Calculated properties

compound & space group & case & method & remark & result \\
\hline
BaO6Cl2 & Fdd2 & Se substituting for Cl, 1 in 8 & DFT (PBEsol) & - & net spin moment of the cell 1 μB; largest spin moment on one atom 0.209 μB \\
monoclinic ordered CaAuMg0.5Zn1.5Ga & C2, monoclinic & - & r2SCAN meta-GGA & - & volume 19.8 Å³/atom \\
monoclinic ordered In0.6Ga0.4As0.8Sb0.2 & Cm, monoclinic & - & evGW@r²SCAN & - & calculated widest gap near the Fermi level 0.456 eV; calculated gap between filled and empty levels 0.456 eV \\
RbNaHgF6 & P312 & (11-20) surface, 8.8 Å film & HSE06 hybrid DFT & doubtful: it includes the strain energy of another functional's geometry & surface energy 0.01 J/m2 \\
rhombohedral Be17Zr2 & R-3m, rhombohedral & Na_Zr center, 1/4 substitution & HSE06 hybrid DFT & doubtful: it includes the strain energy of another functional's geometry & substitution energy 4.27 eV \\
RuI3 & - & Co substituting for Ru in a sheet, 1 in 8 & HSE12 & doubtful: the cell isn't fully relaxed & calculated widest gap near the Fermi level 1.821 eV; calculated gap between filled and empty levels 1.821 eV; net spin moment of the cell 5 μB; largest spin moment on one atom 0.879 μB \\
monoclinic PbTi3O7 & P2_1/m, monoclinic & In_Pb center, 1/4 substitution & r2SCAN meta-GGA & doubtful & net spin moment of the cell 1 μB \\
Sc2S2BrI & Pmm2 & sheet, 1 layer & r²SCAN+D3(BJ) & doubtful & ionization potential 6.50 eV \\